First-principles data

1. TiCrN₂ [P4/mmm], Mo_Cr center, with 25% molybdenum: PBE density of states within about 0.4 eV of the Fermi level 0.468 states/eV per atom, spin polarisation near the Fermi level 17.48 %, net spin moment of the cell 6.944 μB, largest spin moment on one atom 2.276 μB
2. AuCuSn₂ [P6̄m2], Cu_Au× center, relative to the pure elements, supercell of 32 atoms: MACE-MPA-0 (machine-learned potential) formation energy 0.44 eV
3. YSc₂N₃ [Immm], (001) facet, t_film = 14.7 Å: PET-OMat-S (machine-learned potential) surface energy 2.78 J/m²
4. ZrSeTe [R3m], isolated sheet, 3 layers thick: PBE calculated smallest direct gap 0.541 eV
5. Nb₃V₂CN₄ [Amm2], B_N center (site 2 of 4), with 25% boron: LDA density of states within about 0.4 eV of the Fermi level 0.557 states/eV per atom
6. scheelite HfGeO₄, Ge_Hf× center, 24-atom simulation cell: HSE06@PBE calculated widest gap near the Fermi level 3.582 eV, calculated gap between filled and empty levels 3.582 eV
7. BiSb₃S₃Te₃ [Cm], V_S× center (next to 2 Bi), 30-atom simulation cell: PBE+D3(BJ) mean outward shift of the defect site's first shell of neighbours -0.135 Å, largest shift of a host atom 0.145 Å
8. Sb₂SeSI₂ [Pmc2₁]: SevenNet-0+D3(BJ) (machine-learned potential) formation energy -0.53 eV per atom
9. HfTi₂N₃ [P3̄m1], V_Hf× center, 24-atom simulation cell: r²SCAN density of states within about 0.4 eV of the Fermi level 0.336 states/eV per atom
10. CsCl-type KCl, (110) facet, t_film = 15.9 Å: PBEsol electron affinity 1.16 eV; vs observed: KCl (Fm-3m): electron affinity 0.38 eV (single crystal, additively coloured crystal with K colloids, 300-450 C, assuming metal work function 2.2 eV, electronic conductivity temperature dependence)
11. ordered Ge₀.₅Si₂.₅N₄ [Pm], V_N× center (site 2 of 8), 28-atom simulation cell: r²SCAN mean outward shift of the defect site's first shell of neighbours -0.071 Å, largest shift of a host atom 0.200 Å
12. Nb₂Mo₃ [C2/m], (100) facet, t_film = 19.6 Å: PBE calculated band gap 0.00 eV